Simulation summary

ZrPtS₂Se₂ in P3m1, neutral Se-site vacancy (V_Se) (next to 3 Pt), 24-atom cell, from the pure elements by DFT (LDA) (remark: doubtful: it includes the strain energy of another functional's geometry) → formation energy 2.4 eV